First-principles data

| Crystal | Symmetry | Case | Method | Remark | Result |
|---|---|---|---|---|---|
| Ni8Hf | No. 139 | (110) facet, film thickness 10.7 Å | vdW-DF-C09 | - | magnetic moment 0.3 Bohr magnetons per atom |
| SnIn | No. 187 | Pb substituting for In, 1 of 18 replaced | HSE06 | doubtful | density of states within about 0.4 eV of the Fermi energy 0.442 states/eV per atom |
| Pd2ScY | No. 225 | neutral Sc vacancy, 32-atom simulation cell | r2SCAN | - | density of states within about 0.4 eV of the Fermi energy 0.587 states/eV per atom |
| Al19In4GeAs4Sb20 | No. 156 | - | r2SCAN | doubtful: the moment doesn't fit the electron count, so bands are partly filled on this k-mesh | largest atomic spin magnetic moment 0.086 μB |
| Ta2YN4 | No. 63 | As substituting for N (next to 3 Ta and 2 Y), 1 of 24 replaced | LDA | doubtful: it includes the strain energy of another functional's geometry | substitutional energy 5.8 eV |
| AgAs2 | P21/c | - | r2SCAN | - | average electron effective mass 0.20 m_e |
| AsNF2 | No. 36 | - | PET-MAD-S 1.6+D3(BJ) (machine-learned potential) | - | volume per atom 15 Å3/atom |
| CrSc2F8 | No. 12 | (110) facet, film thickness 10.2 Å | r2SCAN | - | calculated bandgap 1.5 eV |